{"compound": "SrCo3Ga2", "space_group": "P6/mmm", "method": "AM05", "formation energy [eV/atom]": -0.1}
{"compound": "SnMnF6", "space_group": "Fm-3m, No. 225", "method": "r²SCAN", "remark": "not the ground state", "formation energy [eV/atom]": -2.8}
{"compound": "ordered Cd0.5Hg0.5Te", "space_group": "Pmc21, No. 26", "method": "OFR2", "formation energy [eV/atom]": -0.3}
{"compound": "Ga2Au2P2SbAs", "space_group": "P2, No. 3", "method": "PET-OMAD-S (machine-learned potential)", "formation energy [eV/atom]": 0.0}
{"compound": "ordered SnSe1.5Te0.5", "space_group": "P-6m2, No. 187", "method": "rMS-RPBEl", "remark": "doubtful: it includes the strain energy of another functional's geometry", "formation energy [eV/atom]": 0.0}
{"compound": "ordered Ba5Sb0.5P3.5", "space_group": "C2, No. 5", "method": "PET-OMAD-S (machine-learned potential)", "formation energy [eV/atom]": -1.0}
{"compound": "RbGeH2", "space_group": "C2, No. 5", "method": "PBEsol", "formation energy [eV/atom]": -0.2}
{"compound": "FeRbS2", "space_group": "C2/c, No. 15", "method": "GAM", "formation energy [eV/atom]": -0.7}
{"compound": "YCdInO4", "space_group": "R3m", "method": "PBEsol", "formation energy [eV/atom]": -2.0}
{"compound": "Zr3Sr2BaO9", "space_group": "P4/mmm, No. 123", "method": "r²SCAN", "formation energy [eV/atom]": -3.6}
{"compound": "Zr4CN2O", "space_group": "P2/m, No. 10", "method": "LDA", "formation energy [eV/atom]": -2.1}
{"compound": "Hg4SnS4Te", "space_group": "R3m", "method": "HSE06", "formation energy [eV/atom]": -0.1}